Calculated properties

DFT (r2SCAN) run on Sb2WO6 (C2/m, #12) finished: electron effective mass = 0.97 electron masses
AK13 run on Pb2SrTe2Se (Immm, #71) (remark: doubtful) finished: electron effective mass = 0.30 electron masses
DFT (PBEsol) run on BeO (P42/mnm), +1% biaxial strain in the (100) plane finished: electron effective mass = 0.57 electron masses
LAK run on TiSn3S7Se (R3m), -1% uniaxial strain along [0001] finished: electron effective mass = 0.60 electron masses
DFT (PBEsol) run on Al5GaP4As2 (Cm, #8), +2% (001) biaxial strain finished: electron effective mass = 0.23 electron masses
DFT (r2SCAN) run on lead tin zinc sulfide Pb2SnZnS4 (Pm, #6), at a pressure of 4 GPa finished: electron effective mass = 0.45 electron masses
TPSS run on B2 SrTe, at a pressure of 2 GPa finished: electron effective mass = 0.36 electron masses
DFT (PBEsol) run on ilmenite-type ZnTiO3 (R-3), +3% biaxial strain in the (0001) plane (remark: doubtful) finished: electron effective mass = 3.09 electron masses
mBJ run on barium strontium zirconium oxide BaSrZr2O6 (Amm2, #38), +1% (100) biaxial strain (remark: doubtful: the result may have an error that comes from the set-up or the analysis) finished: electron effective mass = 0.68 electron masses
DFT (PBEsol) run on Be2Cd5Se2Te5 (R3m, #160) finished: electron effective mass = 0.10 electron masses
hybrid DFT (HSE06) run on PbPdSe2O6 (C2/c) finished: electron effective mass = 1.42 electron masses
DFT (r2SCAN) run on Al2Au2SeS3 (C2, #5) finished: electron effective mass = 0.35 electron masses
vdW-DF-C09 run on cesium yttrium mercury selenide CsYHgSe3 (Cmcm, #63) finished: electron effective mass = 0.22 electron masses
DFT (PBEsol) run on MgAg2SiO4 (I-4, #82), at a pressure of 8 GPa finished: electron effective mass = 0.36 electron masses
DFT (r2SCAN) run on lanthanum sodium bismuth sulfide LaNa2BiS4 (P-1, #2), uniaxial strain ε = -3% along [001] finished: electron effective mass = 0.92 electron masses
DFT (r2SCAN) run on LaBaNSe (Pca2_1, #29) finished: electron effective mass = 0.51 electron masses